Simulation summary

CdZnO2 (space group R3m) / r2SCAN / crystallographic density D_x 6.272 g/cc / nearest-neighbor distance averaged over all atoms 2.015 Å / lattice parameter along the a axis 3.363 Å / cell length c 17.01 Å / avg. NN distance at the Cd site (4 neighbors) 2.168 Å
inverse Heusler Mn2CoAl, under biaxial strain of +2.4% in the (001) plane / PBEsol (remark: doubtful) / crystallographic density D_x 7.035 g/cc / nearest-neighbor distance averaged over all atoms 2.468 Å / minimum first-shell coordination distance d_min of Mn 2.468 Å / longest Mn bond length in the first coordination shell 2.468 Å / out-of-plane strain normal to (001) -2.026 %